{"formula": "T-phase (P42/nmc) Hf₀.₅Zr₀.₅O₂ (001) film with 6 layers of metal ions and vacuum on both sides", "case": "Miller indices referred to a 3.6 × 3.6 × 5.2 Å cell, alternating Hf and Zr planes, 1 H₂O adsorbed per 26 Å² cell on each surface", "xc": "one-shot HSE06 on r2SCAN+rVV10 orbitals and geometries", "remark": "not checked against measurements; the film left that phase as it relaxed, and what it became depends on the search", "slab energy in excess of the bulk crystal and free H₂O at 0 K, divided by the total area of both surfaces [J m-2]": 0.170, "relative energy (references: bulk monoclinic P21/c and free H₂O, 0 K) [meV per cation]": 171.0}
{"formula": "isolated I⁰–Lu⁰ atom pair", "case": "spin treatment: unrestricted, state: lowest found", "xc": "scalar-relativistic ωB97M-V", "remark": "unlike r2SCAN's", "difference between the numbers of majority- and minority-spin electrons at 0.4 Å": 2, "difference between the numbers of majority- and minority-spin electrons at 1 Å": 0.00, "difference between the numbers of majority- and minority-spin electrons at 1.2 Å": 2, "difference between the numbers of majority- and minority-spin electrons at 1.3 Å": 2, "difference between the numbers of majority- and minority-spin electrons at 1.6 Å": 0.00}
{"formula": "gas-phase reaction Y(OiPr)3 + H2O → Y(OH)(OiPr)2 + iPrOH", "xc": "ωB97M(2)//PBE0-D3(BJ)", "remark": "not checked against measurements", "reaction enthalpy at 298 K [kJ/mol]": 7.3}
{"formula": "amorphous InGaZnO4 of low density (5.53 g/cm³)", "case": "O atom (bonded to 1 In, 1 Ga and 1 Zn; to 2 In and 1 Ga without the defect; 2.86 Å from the defect) at an O vacancy holding one H (charge -1; as H on metal; the missing O was bonded to 1 In, 1 Ga and 1 Zn; nearest metals Ga at 1.8 Å, Zn at 1.9 Å, In at 2.6 Å, Ga at 2.8 Å and Ga at 3.4 Å)", "xc": "r²SCAN", "remark": "such values missed their lab check; a learned potential made the glass; metals trap two of the electrons, and in HSE06 such forms are almost never as stable as charge +1", "¹⁷O quadrupole coupling constant (C_Q) [MHz]": 3.68, "ηQ": 0.17}
{"formula": "cubic SrTiO₃", "sg": "Pm-3m, no. 221", "case": "silicon-on-strontium substitution (Si(Sr))", "xc": "HSE", "remark": "the perfect host is probably unstable at 0 K", "shortest Si–O bond length, q = +2 [angstrom]": 1.63, "magnitude of the Si displacement from its lattice site for defect charge +2 [angstrom]": 1.34, "shortest Si–O bond length, q = 0 [angstrom]": 1.81, "magnitude of the Si displacement from its lattice site for defect charge 0 [angstrom]": 0.93}
{"formula": "CaNi₂Zn₃", "sg": "P6/mmm, no. 191", "case": "crystal structure from r2SCAN", "xc": "GGA-PBEsol", "ballistic conductance per unit area across the (0001) plane [×10¹⁵ S/m²]": 0.751, "ballistic conductance per unit area across the (10-10) plane [×10¹⁵ S/m²]": 0.499, "ballistic conductance per unit area across the (11-20) plane [×10¹⁵ S/m²]": 0.490, "ballistic conductance per unit area across the (10-11) plane [×10¹⁵ S/m²]": 0.758}
{"formula": "rebonded SB-stepped Si(001)-2×1 surface (otherwise bare)", "case": "reaction CH3* + H* → CH4(g) (recombinative desorption) at the two atoms of the upper terrace's last dimer (Ge-CH3 and Ge-H), 4.73 nm² surface cell", "xc": "HSE06-D3(BJ)//r2SCAN+rVV10", "remark": "r2SCAN+rVV10 missed its lab check on barriers; a higher saddle may lie on the way; a structure isn't fully relaxed; other bonds change too; the steps were kept buckled, though a level form with spins is lower in some methods; the surface rearranged as it relaxed", "reverse barrier height with respect to the products in their adsorbed state [eV]": 1.54}
{"formula": "decomposition of surface-bound N₂H₄ to surface-bound NH₂NH and H on Rh(111) with 6.0 coadsorbed Cl atoms per nm²", "case": "surface cell area 1.01 nm²", "xc": "harmonic transition-state theory on r2SCAN+rVV10//rev-vdW-DF2", "remark": "the same calculation in rev-vdW-DF2 missed its lab check on clean surfaces' barriers; the slab's lower magnetic state isn't used", "log₁₀ of the forward rate constant kf (s⁻¹) at 200 °C": 1.8, "log₁₀ of the forward rate constant kf (s⁻¹) at 300 °C": 3.9, "log₁₀ of the forward rate constant kf (s⁻¹) at 400 °C": 5.3, "log10 of the reverse rate constant in s⁻¹ at 300 °C, per site at unit coverages": 5.0}